Calculated properties

Formula & Symmetry & System & Theory & Formation enthalpy [eV per atom] \\
\hline
Pt$_5$Au$_3$Ag$_2$ & P1, #1 & - & PET-OMat-S (machine-learned potential) & 0.0 \\
PdNb2SeS5 & - & sheet & GGA-PBE & -0.8 \\